Simulation summary

tetragonal LaVO4 (space group I41/amd), at 4.5 GPa by DFT-LDA => calculated smallest direct gap 3.094 eV